DD-PBE0 on HSE06 geometries run on hexagonal lanthanum(III) oxide, point defect Sc(La), charge -1, spin 1/2, about Cs symmetry, nucleus: La with 7 O at 2.36 to 2.87 Å, 3.8 Å from the atom with the most spin, mean of 2 alike (remark: hardly checked against measurements for such a metal; the cell is far too small for this state; the orbital term is left out, and may be large; the isotropic part lacks core polarization) finished: ¹³⁹La isotropic hyperfine coupling constant = -8.34 MHz, ¹³⁹La dipolar hyperfine term A_dip (A∥ = A_iso + 2A_dip) = 3.53 MHz